Calculations on O substituting for N (O_N) in Ti2CN [P4/mmm, tetragonal] (10% O-doped) with GGA-PBE yield a DOS near EF (about ±0.4 eV) of 0.315 states/eV per atom.
With RPBE, we obtain for a Ge5Si(11-20) slab [P3m1, trigonal] (8.1 Å film with H-terminated surfaces) an E_vac − E_CBM of 3.36 eV.